First-principles data

When a (110)-oriented surface of disilicon carbide in I4_1/amd, no. 141 (4.6 Å thick) is calculated with MACE-MPA-0 (machine-learned potential), the E_surf is 2.0 J m-2.